Task: estimate the GGA-PBEsol result for interstitial nitrogen (Nᵢ) in α-alumina [R3̄c] (q = -3).
Answer: separation between the nitrogen atom and each of its 2 nearest aluminum atoms 1.85 Å, force constant k of the N–Al stretch (2 nearest Al atoms) 10.8 eV/Å², distance between N and its 3rd closest Al neighbor 1.88 Å, N–Al bond-stretching force constant k (3rd closest Al atom) 8.7 eV/Å², distance between N and its 4th closest Al neighbour 1.94 Å and bond-stretching force constant k between N and its 4th closest Al atom 5.5 eV/Å²